DFT results

Crystal	Symmetry	Case	Functional	Result
VFe2C	Pna2_1, no. 33	-	rev-vdW-DF2	net magnetization 0.58 μB/atom
Nb3Au2	I4/mmm, no. 139	Sb on the Au site, 1 in 10	r2SCAN+SOC	energy of substitution 0.61 eV
Co2Pt2NiAl	C2/m, no. 12	(010) facet, 3.7 Å film	DFT (PBEsol)	work function 5.03 eV
Ta2O5	Cmmm	Ru substituting for Ta, 1 in 8	DFT (PBEsol)	net spin magnetic moment per cell 3 μB